Calculated properties

With r²SCAN+rVV10, we obtain for a substitutional Nb impurity at the Zr site in a sheet of Hf2S4Se2Zr (on 1 of 4 sublattice sites) an ionization potential of 5.68 eV.
With r2SCAN meta-GGA, we obtain for the (11-20) surface of Rb2LiIrH6 (P-3m1) (5.9 Å film) an ionization potential of 3.95 eV.
With DFT-LDA, we obtain for the (100) surface of K2NiF4-type Ca2O4Si (8.9 Å thick) an ionization potential of 4.19 eV.
Calculations on the (100) surface of HfN2OZr (I4mm) (4.0 Å thick) with DFT-LDA yield an ionization potential of 5.14 eV.
Calculations on the (100) surface of K2PtSb2 (Cmcm) (13.8 Å thick) with DFT-LDA yield an ionization potential of 2.76 eV.
Calculations on the (11-20) surface of Hg2Se3Zn (P3m1) (8.4 Å thick) with HSE06 hybrid DFT yield an ionization potential of 5.99 eV.
Calculations on the (11-20) surface of Al5PSb4 (R3m) (8.5 Å film) with HSE06 hybrid DFT yield an ionization potential of 5.42 eV.
Calculations on a two-dimensional (2D) nanosheet of Mo5S3Se7 (Cm) (1L) with DFT-LDA (remark: doubtful) yield an ionization potential of 5.66 eV.
With SOGGA, we obtain for the (11-20) surface of AsOYZn (R-3m) (9.8 Å thick) an ionization potential of 4.01 eV.
With DFT-LDA, we obtain for the (100) surface of GaO (Immm) (9.8 Å thick) an ionization potential of 5.08 eV.
Calculations on the (10-10) surface of wurtzite MnSe (14.3 Å thick) with SCAN+rVV10 (remark: not the ground state) yield an ionization potential of 4.87 eV.
With r2SCAN meta-GGA, we obtain for the (11-20) surface of BeHgS4Zn2 (R3m) (5.6 Å thick) an ionization potential of 6.29 eV.
Calculations on the (100) surface of LiRbSe (P4/nmm) (20.5 Å thick) with DFT-LDA yield an ionization potential of 4.19 eV.
With HSE06 hybrid DFT, we obtain for the (10-10) surface of AgF2Rb (R-3m) (4.7 Å thick) an ionization potential of 5.65 eV.
Calculations on the (11-20) surface of C2SiTi (P3m1) (9.7 Å thick) with HSE06 hybrid DFT yield an ionization potential of 4.59 eV.
With DFT (PBEsol), we obtain for the (100) surface of Cd2Mg2S5Zn (Imm2) (8.0 Å thick) an ionization potential of 6.15 eV.
Calculations on the (100) surface of HfO6SnSr2 (I4/m) (5.7 Å thick) with DFT-LDA yield an ionization potential of 5.38 eV.
Calculations on the (110) surface of F4LiMn (P21/c) (8.5 Å thick) with r²SCAN+rVV10 yield an ionization potential of 7.17 eV.
With TPSS, we obtain for the (10-10) surface of Ca2O3Sr (P-3m1) (6.0 Å thick) an ionization potential of 1.84 eV.
With mBEEF, we obtain for a (001) film of BiAlO3 (about 10 Å thick (on the ordered crystal's own axes), with La for the outermost Bi) an ionization potential of 5.82 eV.
Calculations on the (010) surface of RbBr2Cl (Cm) (7.7 Å film) with HSE06 hybrid DFT yield an ionization potential of 6.68 eV.
Calculations on a two-dimensional (2D) nanosheet of GeTe (P3m1) (number of layers: 2) with optB86b-vdW (remark: doubtful) yield an ionization potential of 5.08 eV.
With r2SCAN meta-GGA, we obtain for the (110) surface of BeCdSe2 (I-42d) (6.0 Å thick) an ionization potential of 6.21 eV.
With r2SCAN meta-GGA, we obtain for the (100) surface of AgCd2GaO4 (I-42m) (12.8 Å thick) an ionization potential of 6.76 eV.